First-principles data

When ordered WS<sub>0.25</sub>Se<sub>1.75</sub> (space group Pm) (ε<sub>biax</sub> = -0.5% in the (001) plane) is calculated with PBE+D3(BJ) (remark: doubtful), the electron band mass is 0.44 m_e.